Calculated properties

Task: estimate the r²SCAN+rVV10 result for a vacancy of W beside an adatom of H in free-standing monolayer 2H-WSe$_{2}$.
Answer: most stable charge with Fermi level in mid gap 0.00 e

Task: estimate the r2SCAN result for a Zn atom (neighbours O at 1.94, 1.98 and 2.02 Å; H at 1.68 Å; nearest metal Zn at 2.97 Å; 1.68 Å from the defect) at interstitial H (charge 0; as H on metal; nearest metals Zn at 1.7 Å, Zn at 1.7 Å, In at 2.8 Å, Zn at 3.0 Å and In at 3.0 Å) in amorphous oxide of In and Zn in the atomic ratio 1:5 (remark: a learned potential made the glass; the structure isn't a minimum in HSE06; this form is never the stable one in HSE06).
Answer: net s spin on the atom (in its PAW sphere) -0.001 electrons, net p spin on the atom (in its PAW sphere) 0.008 electrons and net d spin on the atom (in its PAW sphere) 0.024 electrons

Task: estimate the r2SCAN result for an O atom (bonded to 1 In and 2 Ga; 3.12 Å from the defect) at interstitial H (charge -1; as H on metal; nearest metals Ga at 1.5 Å, Zn at 2.5 Å, In at 2.6 Å, Zn at 2.9 Å and In at 3.3 Å) in non-crystalline InGaZnO$_{4}$ formed by cooling at 270 kelvin per picosecond (remark: such values missed their lab check; a learned potential made the glass; usually not the lowest form at this charge).
Answer: quadrupole coupling C_Q of ¹⁷O 5.44 MHz and field-gradient asymmetry η 0.83

Task: estimate the optB88-vdW//r²SCAN+rVV10 result for the reaction Ru(EtCp)2 → C14H17Ru* + H* (by C-H scission; Ru(EtCp)2 = bis(ethylcyclopentadienyl)ruthenium) at a full inhibitor layer of bis(dimethylamino)dimethylsilane (bound by SiMe2(NMe2)2 → SiC6H17N2* + ½ H2; 1.9 per nm²) on clean Ru(0001) (surface cell area 1.57 nm²) (remark: not checked against measurements; the inhibitors move aside, over an unknown barrier).
Answer: reaction energy (from the separated reactants to the adsorbed products) -0.40 eV